DFT results

Compound; Space group; Theory; Result
In3S4; C2/m; r2SCAN; "logarithmic mean energy of the phonons that couple in r2SCAN 14.7 meV; London penetration depth without defects in r2SCAN 75 nm; coherence length without defects in r2SCAN 213 nm; spread of the superconducting gap over the Fermi surface in r2SCAN 29 %; product of λ and the phonons' mean square energy in r2SCAN 210 meV²"
Ra4Pb3Sn; Pmm2; r2SCAN; "logarithmic mean energy of the phonons that couple in r2SCAN 6.5 meV; product of λ and the phonons' mean square energy 12 meV²"
Zr2Nb2In; P4/nmm; r2SCAN; "logarithmic mean energy of the phonons that couple in r2SCAN 11.8 meV; London penetration depth without defects in r2SCAN 67 nm; coherence length without defects in r2SCAN 23 nm; spread of the superconducting gap over the Fermi surface in r2SCAN 63 %; product of λ and the phonons' mean square energy in r2SCAN 252 meV²"
ScW2C3; P63/mmc; r2SCAN; "logarithmic mean energy of the phonons that couple in r2SCAN 32.5 meV; London penetration depth without defects in r2SCAN 58 nm; coherence length without defects in r2SCAN 58 nm; spread of the superconducting gap over the Fermi surface in r2SCAN 34 %; product of λ and the phonons' mean square energy in r2SCAN 1529 meV²"